1. SnGeSi2O8 (P1, #1): PW91 (remark: doubtful: it includes the strain energy of another functional's geometry) ΔE_mix vs. C2 GeSiO4 and C2 SnSiO4 -6.343 meV per atom